With DFT-PBEsol, we obtain for Al2CTe [P-4m2] a DOS within ~0.2 eV of E_F of 0.199 states/eV per atom, an avg. Fermi velocity v_F of 4.467 10⁵ m/s, a polycrystalline shear modulus in the Voigt-Reuss-Hill approximation of 39.09 GPa, a Young's modulus (Voigt–Reuss–Hill average) of 102.8 GPa, a C11 of 147.8 GPa and a C12 of 63.83 GPa. With DFT (r2SCAN), we obtain for Cd2Hg5Te7 [R3m, #160] a frequency of the lowest Γ-point optical mode (negative values denote imaginary frequencies) of 13.35 cm⁻¹, a Tr(κ_L)/3 at 300 K of 1.060 W m⁻¹ K⁻¹, a 300 K lattice thermal conductivity (LTC) transverse to the c axis of 1.081 W m⁻¹ K⁻¹, a lattice thermal conductivity κ_L along c at 300 K of 1.018 W m⁻¹ K⁻¹ and an isotopically pure lattice thermal conductivity κ_pure at 300 K, averaged over x, y and z of 1.064 W m⁻¹ K⁻¹. Calculations on SbAsO4 [I41/a] with rev-vdW-DF2 yield a frequency of the lowest Γ-point optical mode (negative values denote imaginary frequencies) of -39.79 cm⁻¹. Calculations on Pd3Nb2O8 [P-1, #2] with HSE12s yield a calculated min. direct gap of 2.807 eV.